Within HSE06, Y$_2$SrS$_4$ (#10) is found to have a mean first-shell distance at the S site of 2.831 Å.
Within r²SCAN, Ti3S5 (C2/c) is found to have a mean first-shell distance at the S site of 2.444 Å.
Within GGA-PBEsol, Ti$_2$CoS$_4$ (#12) is found to have a mean first-shell distance at the S site of 2.370 Å.
Within r²SCAN, TaCaBa$_2$S$_6$ (#12) is found to have a mean first-shell distance at the S site of 2.431 Å.
Within HSE06+D3, C$_8$H$_{10}$S$_4$ (#4) is found to have a mean first-shell distance at the S site of 1.765 Å.
Within HSE06, CaSF (#12) is found to have a mean first-shell distance at the S site of 2.064 Å.
Zn$_2$BaCs$_2$S$_4$ (#12) was studied in GGA-PBEsol, where its mean first-shell distance at the S site equals 2.397 Å.
Al$_4$BaS$_7$ (#15) was studied in r²SCAN, where its mean first-shell distance at the S site equals 2.254 Å.